Calculated properties

Formula & Symmetry & Method & E_ads(N2, molecular) (MLIP energies and geometries) [eV] \\
\hline
(0 1 0)-oriented orthorhombic Mn2Co3Al surface & Cmmm & PET-MAD & -1.65 \\